AgAu2Co (C2/m, No. 12) was studied in PBEsol, where its shortest distance from Co to its first shell of neighbours equals 2.681 Å and its longest distance from Co to its first shell of neighbours equals 2.852 Å. Within PBEsol, Ca3P2 (P-3m1, No. 164) (uniaxial strain ε = +2% along [11-20]) is found to have a mean transverse strain of -1.421 %. Within TPSS, cubic BAs (under +1.12% shear between [001] and [110]) is found to have an energy relative to the unstrained cell of 0.789 meV/atom and a shear stress of 1.623 GPa. SnSi2CGe2 (Imm2, No. 44) was studied in LDA, where its formation energy equals 0.2 eV per atom.